Computed values

tetragonal (P42/nmc) Hf0.5Zr0.5O2 with Ga on 12.5% of the cation sites and Ta on 12.5% of the cation sites, stress-free, one quasi-random Hf12Zr12Ga4Ta4O64 cell by r²SCAN (remark: not checked against measurements; the tetragonal cell is distorted, and is tetragonal only on average; the cell is held, and may deform if free) -> ε∞ (mean) 4.83
pristine aluminum (111) substrate, C atom (in C3H9Si; bonded to 3 H and Si; one of 3 alike) of the adsorbed product of the step SiMe3(NMe2) → SiMe3* + NMe2*, coverage 0.91 per nm² by PBEsol ΔSCF on r²SCAN+rVV10 geometries (remark: not checked against measurements; the product may have lower forms) -> C 1s core-level shift vs. C bound to 3 H and Si in gas-phase DMATMS after adding the work function of the adsorbate-free surface -1.70 eV